First-principles data

According to vdW-DF, a (110) slab of pyroxene-type FeGeO3 (13.0 Å thick film) has a VBM depth below vacuum of 4.67 eV.

At the r2SCAN+D3(BJ) level, a (010) slab of Cu2ZnSiS3Se (No. 8) (3.7 Å thick film) shows a VBM depth below vacuum of 5.75 eV.

At the GGA-PBEsol level, a (11-20) slab of ordered PbS0.5Te0.5 (No. 160) (6.4 Å thick film) shows a VBM depth below vacuum of 4.61 eV.

At the HISS level, a (100) slab of BeAg2SnS4 (No. 121) (7.9 Å thick film) shows a VBM depth below vacuum of 6.18 eV.